When Au2RuO3 (space group C2/m) is calculated with r2SCAN, the largest atomic magnetic moment is 0.80 μB, the Js is 0.00 T and the energy gain of the FM state over the most stable alternative spin configuration is -39 meV per magnetic atom. We ran r2SCAN+U+rVV10 on Bi2Fe2O5 (space group Cmce) and found that its largest atomic magnetic moment is 3.37 μB, its Js is 0.00 T and its energy gain of the FM state over the most stable alternative spin configuration is -32 meV per magnetic atom. We ran r2SCAN+U on Al2VO4 (space group C2/m) and found that its largest atomic magnetic moment is 2.10 μB and its energy gain of the FM state over the most stable alternative spin configuration is -226.3 meV per magnetic atom. We ran r2SCAN on Ca2YFe6P6 (space group I4/mmm) and found that its largest atomic magnetic moment is 1.29 μB, its Js is 0.00 T, its modulus of the electron spin polarization P(EF) is 0.00 % and its energy gain of the FM state over the most stable alternative spin configuration is -15.4 meV per magnetic atom. When MgCo2MnO4 (space group Pm) is calculated with r2SCAN+U, the largest atomic magnetic moment is 3.99 μB, the Js is 0.12 T and the energy gain of the FM state over the most stable alternative spin configuration is -83 meV per magnetic atom. We ran r2SCAN on Fe2AgGe (space group P-3) (remark: the magnetic order is undecided) and found that its largest atomic magnetic moment is 2.79 μB, its Js is 0.98 T, its modulus of the electron spin polarization P(EF) is 9 % and its energy gain of the FM state over the most stable alternative spin configuration is 2 meV per magnetic atom. We ran r2SCAN+U on Ni2Ga2O5 (space group P2) (remark: the magnetic order is undecided) and found that its largest atomic magnetic moment is 1.70 μB, its Js is 0.07 T and its energy gain of the FM state over the most stable alternative spin configuration is -51 meV per magnetic atom. We ran r2SCAN+U on BaLaFeMoO6 (space group P21/m) and found that its largest atomic magnetic moment is 3.95 μB, its Js is 0.00 T and its energy gain of the FM state over the most stable alternative spin configuration is -102 meV per magnetic atom. We ran r2SCAN on Al2NbO5 (space group P21/c) and found that its largest atomic magnetic moment is 0.43 μB, its Js is 0.00 T and its energy gain of the FM state over the most stable alternative spin configuration is -15 meV per magnetic atom. When ErNi2ScO5 (space group P21/c) is calculated with r2SCAN+U (remark: 4f moments left out), the largest atomic magnetic moment is 1.68 μB, the Js is 0.00 T and the energy gain of the FM state over the most stable alternative spin configuration is -46 meV per magnetic atom. We ran r2SCAN on BaCoGaN2 (space group P21/c) and found that its largest atomic magnetic moment is 1.73 μB, its Js is 0.30 T and its energy gain of the FM state over the most stable alternative spin configuration is 3 meV per magnetic atom. When FeIn2Se3S (space group P63/mmc) is calculated with r2SCAN+rVV10, the largest atomic magnetic moment is 3.33 μB, the Js is 0.00 T, the modulus of the electron spin polarization P(EF) is 0.00 % and the energy gain of the FM state over the most stable alternative spin configuration is -147 meV per magnetic atom. We ran r2SCAN on Ca2CuCoN2 (space group Pmmm) and found that its largest atomic magnetic moment is 1.38 μB, its Js is 0.00 T and its energy gain of the FM state over the most stable alternative spin configuration is -380 meV per magnetic atom. We ran r2SCAN+U on Li2Fe3O5 (space group Cmcm) and found that its largest atomic magnetic moment is 3.94 μB, its Js is 0.00 T and its energy gain of the FM state over the most stable alternative spin configuration is -135 meV per magnetic atom. We ran r2SCAN+U on Ti3SiO6 (space group P1) and found that its largest atomic magnetic moment is 1.09 μB and its Js is 0.03 T. We ran r2SCAN+U on Cu4Mn3FeIn8O20 (space group P-6m2) (remark: the magnetic order is undecided) and found that its largest atomic magnetic moment is 3.79 μB, its Js is 0.18 T and its energy gain of the FM state over the most stable alternative spin configuration is -115 meV per magnetic atom. When Na6CaTi7Te14 (space group P-3) is calculated with r2SCAN (remark: the magnetic order is undecided), the largest atomic magnetic moment is 1.04 μB and the Js is 0.12 T. When CrCoRuSi (space group F-43m) is calculated with r2SCAN, the largest atomic magnetic moment is 2.00 μB, the Js is 0.73 T, the modulus of the electron spin polarization P(EF) is 100 % and the energy gain of the FM state over the most stable alternative spin configuration is 29 meV per magnetic atom. When NiCO3·5H2O (space group P-1) is calculated with r2SCAN+rVV10, the largest atomic magnetic moment is 1.69 μB, the Js is 0.00 T and the energy gain of the FM state over the most stable alternative spin configuration is -1 meV per magnetic atom. When Nb2MnB2 (space group P4/mbm) is calculated with PBEsol (remark: the magnetic order is undecided), the largest atomic magnetic moment is 0.46 μB, the Js is 0.09 T, the modulus of the electron spin polarization P(EF) is 30 % and the energy gain of the FM state over the most stable alternative spin configuration is 1 meV per magnetic atom. When Li2Mg3VMo6N12 (space group P-31m) is calculated with r2SCAN (remark: the magnetic order is undecided), the largest atomic magnetic moment is 0.93 μB, the Js is 0.05 T, the modulus of the electron spin polarization P(EF) is 79 % and the energy gain of the FM state over the most stable alternative spin configuration is 0.0 meV per magnetic atom. We ran r2SCAN on Co5Pd3 (space group Pmmm) (remark: the magnetic order is undecided) and found that its largest atomic magnetic moment is 2.11 μB, its Js is 1.21 T, its modulus of the electron spin polarization P(EF) is 64 % and its energy gain of the FM state over the most stable alternative spin configuration is 3 meV per magnetic atom. We ran r2SCAN on ZrTi2NbMoN5 (space group R3m) (remark: the magnetic order is undecided) and found that its largest atomic magnetic moment is 0.25 μB, its Js is 0.05 T, its modulus of the electron spin polarization P(EF) is 49 % and its energy gain of the FM state over the most stable alternative spin configuration is 0.0 meV per magnetic atom. Experimentally, MnFe2O4 (Fd-3m) has a saturation magnetisation of 0.515 T (298 K). Experimentally, MnFe2O4 (spinel, Fd-3m) has an ordered moment of 4.6 μB (for Mn, 4.2 K, tetrahedral A-site average, about 81% Mn, rest Fe, neutron diffraction). We ran r2SCAN+U on MnFe2O4 (space group P3m1) and found that its largest atomic magnetic moment is 4.09 μB, its Js is 0.00 T and its energy gain of the FM state over the most stable alternative spin configuration is -229 meV per magnetic atom. When Sc2CoSi2 (space group C2/m) is calculated with r2SCAN (remark: the magnetic order is undecided), the largest atomic magnetic moment is 0.66 μB, the Js is 0.02 T, the modulus of the electron spin polarization P(EF) is 29 % and the energy gain of the FM state over the most stable alternative spin configuration is 0.0 meV per magnetic atom. We ran r2SCAN+U on Sr3VO5 (space group P4/nmm) (remark: the magnetic order is undecided) and found that its largest atomic magnetic moment is 0.81 μB, its Js is 0.00 T, its modulus of the electron spin polarization P(EF) is 0.00 % and its energy gain of the FM state over the most stable alternative spin configuration is 0.0 meV per magnetic atom. We ran r2SCAN on Gd3In5O12 (space group P31m) (remark: the magnetic order is undecided) and found that its largest atomic magnetic moment is 6.87 μB, its Js is 0.29 T and its energy gain of the FM state over the most stable alternative spin configuration is -3 meV per magnetic atom. When Bi6RuO12 (space group P-1) is calculated with r2SCAN, the largest atomic magnetic moment is 1.06 μB, the Js is 0.00 T, the modulus of the electron spin polarization P(EF) is 0.00 % and the energy gain of the FM state over the most stable alternative spin configuration is -5 meV per magnetic atom. When Co7Zn (space group Fm-3m) is calculated with r2SCAN, the largest atomic magnetic moment is 2.00 μB, the Js is 1.63 T, the modulus of the electron spin polarization P(EF) is 75 % and the energy gain of the FM state over the most stable alternative spin configuration is 116 meV per magnetic atom. We ran HSE06 on CrWO4 (space group I41md) and found that its largest atomic magnetic moment is 2.50 μB, its Js is 0.73 T and its energy gain of the FM state over the most stable alternative spin configuration is 8 meV per magnetic atom. When RbScCl3 (space group Pnma) is calculated with HSEsol, the largest atomic magnetic moment is 0.66 μB, the Js is 0.00 T and the energy gain of the FM state over the most stable alternative spin configuration is -7 meV per magnetic atom. When CrO (space group Cccm) is calculated with r2SCAN+U, the largest atomic magnetic moment is 2.87 μB, the Js is 0.00 T and the energy gain of the FM state over the most stable alternative spin configuration is -274.9 meV per magnetic atom.